| Formula | Case | Method | Nearest-neighbor Na–C distance (4 C atoms) [Å] | Na–C bond-stretching force constant (4 nearest C neighbours) [eV/Å²] | Nearest-neighbor Na–Si distance (6 Si atoms) [Å] | Na–Si bond-stretching force constant (6 nearest Si neighbours) [eV/Å²] |
|---|---|---|---|---|---|---|
| 3C-SiC | Na interstitial, charge +1 | r2SCAN meta-GGA | 1.99 | 12.1 | 2.32 | 7.6 |